cubic LiNi2Si (#225); r2SCAN, from the Fermi surface; mean free-carrier plasma frequency ωpl: 6.96 eV